Simulation summary

amorphous SiO2 with 4.1×10¹⁴ F atoms/cm², ligand transfer F* + NbCl5 → Cl* + NbFCl4, which hands Cl to a top Si atom (originally bonded to 3 O and 1 F), simulation cell with a 1.45 nm² cross-section parallel to the surface
functional: r²SCAN+rVV10
remark: one patch of a glass that a learned potential made; the surface is metastable, as it has a lower form
r(Cl–Si) for the newly formed bond, product: 2.01 Å